Task: estimate the HISS result for a Cd-on-Ag substitution in AgRuY₂C in P4/mmm (1-in-6 replacement).
Answer: DOS near EF (about ±0.4 eV) 0.351 states/eV per atom

Task: estimate the r2SCAN result for a Zn-on-Si substitution in GaRh₂CaSi in I4mm (1-in-5 replacement).
Answer: DOS near EF (about ±0.4 eV) 0.383 states/eV per atom

Q: What does r2SCAN give for neutral Cu on the Au site in InCu₃Au₄ in C2/m (32-atom simulation cell)?
A: The DOS near EF (about ±0.4 eV) is 0.293 states/eV per atom.

Task: estimate the r2SCAN result for a Nb-on-Cr substitution in trichromium silicide in Pm-3n (1-in-24 replacement).
Answer: DOS near EF (about ±0.4 eV) 0.637 states/eV per atom

Q: What does r2SCAN+rVV10 give for Mn substituting for V (site 1 of 3) in V3RuRh4 in Amm2 (1 in 12) (remark: doubtful: the cells may be in different spin or electronic states, so their differences needn't come from the stated change)?
A: The DOS near EF (about ±0.4 eV) is 0.812 states/eV per atom and the net magnetic moment of the simulation cell (spin only) is 9.591 μ_B.

Q: What does PBEsol give for a S-on-C substitution (next to 1 Cr and 5 Mo) in CrMo₅C₆ in Imm2 (1-in-12 replacement)?
A: The DOS near EF (about ±0.4 eV) is 0.256 states/eV per atom.

Q: What does PBEsol give for a N-on-O substitution (site 2 of 3) in Ir₃Ba₂O₈ in C2/m (1-in-16 replacement) (remark: doubtful: the average over energy may be far from the value at the Fermi level itself, and can even change the other way)?
A: The DOS near EF (about ±0.4 eV) is 0.442 states/eV per atom.

Task: estimate the HISS result for a neutral O interstitial in hafnium ditelluride in P6₃mc (24-atom simulation cell).
Answer: DOS near EF (about ±0.4 eV) 0.046 states/eV per atom

Task: estimate the HSE06 result for a Na-on-Sr substitution in PdSr₂Ba in Cmcm (1-in-12 replacement).
Answer: DOS near EF (about ±0.4 eV) 0.578 states/eV per atom

Q: What does LDA give for a Pb-on-Bi substitution in Bi₂Ni in Pa-3 (1-in-16 replacement)?
A: The DOS near EF (about ±0.4 eV) is 0.576 states/eV per atom.

Task: estimate the LDA result for CuSnO3 in R-3.
Answer: DOS near EF (about ±0.4 eV) 0.532 states/eV per atom, spin polarisation near the Fermi level -64.35 % and highest spin moment of any atom 0.579 μ_B

Task: estimate the LDA result for Ga substituting for Al in cubic Laves phase LaAl2 in Fd-3m (1 in 16).
Answer: DOS near EF (about ±0.4 eV) 0.641 states/eV per atom

Task: estimate the r2SCAN result for a Ru-on-Rh substitution in RhMnP in P31m (1-in-9 replacement).
Answer: DOS near EF (about ±0.4 eV) 0.446 states/eV per atom, spin polarisation near the Fermi level -37.70 %, net magnetic moment of the simulation cell (spin only) 30.25 μ_B and highest spin moment of any atom 3.724 μ_B

Task: estimate the PBEsol result for an Ag-on-Ni substitution (next to 6 Co, 4 Cr and 2 Ni) in Ni₃Co₃Cr₂ in Pmmm (1-in-12 replacement) (remark: doubtful).
Answer: DOS near EF (about ±0.4 eV) 1.175 states/eV per atom, spin polarisation near the Fermi level 67.13 %, net magnetic moment of the simulation cell (spin only) 6.001 μ_B and highest spin moment of any atom 1.998 μ_B

Q: What does AM05 give for ZnY₃ in Cmmm?
A: The DOS near EF (about ±0.4 eV) is 1.306 states/eV per atom.

Task: estimate the PBEsol result for Ga₃B₅N₄As₄ in Cm (remark: doubtful).
Answer: DOS near EF (about ±0.4 eV) 0.118 states/eV per atom

Q: What does r2SCAN give for an Au-on-Pd substitution (site 1 of 2) in D024 Pd₃Ti (dopant: Au, 8.33%)?
A: The DOS near EF (about ±0.4 eV) is 0.627 states/eV per atom.

Task: estimate the r2SCAN result for a Cs-on-Ba substitution in IrCa₃Ba in R-3m (1-in-7 replacement).
Answer: DOS near EF (about ±0.4 eV) 0.717 states/eV per atom

Task: estimate the HSE06 result for neutral Pt on the Ti site (6-fold site) in PtTi₆Ge₂ in P-62m (27-atom simulation cell).
Answer: DOS near EF (about ±0.4 eV) 0.644 states/eV per atom

Q: What does LDA give for SrMgPd2Ga in I-4m2?
A: The DOS near EF (about ±0.4 eV) is 0.456 states/eV per atom.

Task: estimate the HSEsol result for a neutral vacant Zr site (next to 5 Te and 8 Zr) in Zr₂Te in C2/m (36-atom simulation cell).
Answer: DOS near EF (about ±0.4 eV) 0.531 states/eV per atom

Q: What does r2SCAN+SOC give for a Nb-on-Zr substitution in Pd₄ZrCa₃ in P4/mmm (1-in-4 replacement)?
A: The DOS near EF (about ±0.4 eV) is 0.468 states/eV per atom.

Q: What does HSE06 give for a neutral vacant Pd site in PdBaGe₂ in R-3m (52-atom simulation cell)?
A: The DOS near EF (about ±0.4 eV) is 0.273 states/eV per atom.

Q: What does LDA give for Sn substituting for Ga (9-fold site) in Hf3Co2Ga4 in P-6 (25% Sn)?
A: The DOS near EF (about ±0.4 eV) is 0.394 states/eV per atom.